First-principles data

clean Pd(111) surface, O atom (bonded to H and C; donating an H bond to O) of intact adsorbed hexafluoroacetylacetone (enol), surface concentration Γ = 0.95 nm⁻²
functional: PBEsol ΔSCF on r²SCAN+rVV10 geometries
remark: its lab check passed, but had no case like this
O 1s binding energy (referenced to the Fermi level, calibrated to one measured line): 532.15 eV

cleavage of hydrogen from surface-bound CH4, with CH3 and H both staying adsorbed, on Ni2Al3(10-11) terminated by aluminum
functional: rev-vdW-DF2
remark: not checked against measurements
energy of reaction with all species adsorbed separately: -0.47 eV

Ir (Fm-3m), randomly placed Zn atoms on Ir sites, 2.9 per 100 lattice sites
functional: PBEsol
closest Zn···Zn contact: 2.67 Å
smallest separation between any zinc atom and its nearest iridium neighbour: 2.69 Å
closest Ir···Ir contact: 2.67 Å

amorphous In-Zn mixed oxide with a molar In-to-Zn ratio of 1:5, Zn atom (bonded to 4 O; 2.52 Å from the defect) at interstitial H (charge -1; as H on metal; nearest metals Zn at 1.6 Å, Zn at 1.7 Å, Zn at 2.4 Å, Zn at 2.5 Å and In at 3.1 Å)
functional: HSE06 on r²SCAN geometries
remark: such values missed their lab check; a learned potential made the glass; usually not the lowest form at this charge
⁶⁷Zn quadrupole coupling C_Q (eQV_zz/h): 26.1 MHz

surface step Al(C2H5)3Cl* + Cu* → Al(C2H5)2Cl* + Cu(C2H5)* on the Al/Cu-terminated (001) surface of η2-CuAl, indexed with axes b < c < a
functional: RPBE//rev-vdW-DF2
remark: this method puts whole depositions too far uphill
energy of reaction with all species adsorbed separately: -0.70 eV

Be-substituted wurtzite MgO (6 Be replacing Mg, 16 formula units), 1 SQS cell, stress = 0
functional: HSE06 on r²SCAN+rVV10 geometries
remark: not checked against measurements; the rock-salt cell is probably only metastable; the rock-salt cell is far from its ideal form; the wurtzite cell's phonons weren't tested
relative energy with respect to the NaCl-type structure: -58.4 meV per formula unit

HfSiO4 (I41/amd), complex formed by a missing oxygen atom and a titanium atom occupying a hafnium lattice site, charge -2, spin 1, about Cs symmetry, nucleus: Si with 3 O at 1.69 to 1.70 Å, 2.85 Å from the atom with the most spin
functional: PBEsol on HSE06 geometries
remark: the isotropic part lacks core polarization
isotropic hyperfine constant a(²⁹Si): 31.6 MHz
anisotropic part b of the silicon-29 hyperfine interaction (where A∥ = a + 2b): 2.11 MHz

α-quartz SiO2 (P3221), complex formed by the potassium interstitial and a carbon atom occupying a silicon lattice site, lowest-energy structure taken separately for each charge
functional: HSE06
remark: the supercell may bias an open shell's anisotropy; not checked against measurements
lowest principal elastic dipole moment at charge 0 (positive sign: defect expands the lattice): -5.0 eV
second-largest principal component of the elastic dipole tensor for charge state 0 (positive if the defect expands the lattice): 4.2 eV
elastic dipole tensor, max. principal value (q = 0, > 0 for expansion): 16.5 eV

2H-AlN, complex formed by a magnesium atom occupying an aluminum lattice site and a lithium atom occupying an aluminum lattice site, charge -1, spin 1, about Cs symmetry, nucleus: Mg with 4 N at 2.01 to 2.05 Å, part of the defect, 2.02 Å from the atom with the most spin
functional: HSE06
remark: the isotropic part lacks core polarization
²⁵Mg isotropic hyperfine coupling constant: 1.76 MHz
axial component b of the ²⁵Mg hyperfine tensor (A∥ = A_iso + 2b): -0.31 MHz

reduced-density amorphous InGaZnO4 (ρ = 5.24 g cm⁻³), metal with a share of the trapped electrons at an O vacancy holding one H (charge -1; with two electrons trapped on metals)
functional: LAK ΔSCF on r²SCAN geometries
remark: not checked against measurements; a learned potential made the glass; some sites may ionize in a larger cell; most sites are probably less stable than at charge +1
1-standard-deviation spread of the Ga 2p XPS chemical shift over the 11 sites at which that atom is gallium: 0.25 eV
1-standard-deviation spread of the Zn 2p XPS chemical shift over the 11 sites at which that atom is zinc: 0.35 eV

RuO(CH2CHCHCH2)* → RuO* + CH2CHCHCH2* on Ru(10-15)
functional: rev-vdW-DF2
Ru-C bond length in the transition state (breaking bond): 3.27 Å
absolute value of the transition-state imaginary frequency, frozen slab: 72 cm^-1
total net Bader charge of the adsorbed species in the TS geometry: -0.77 e
ZPVE correction to the forward barrier height: -0.02 eV

bare Ag(111) surface, ordered monolayer of the thiol C7H8S (R-SH → RS* + ½ H2, R = benzyl), molecules packed at 4.63 per nm², 2 to a cell
functional: rev-vdW-DF2
remark: not checked against measurements
work function of the bare surface: 4.78 eV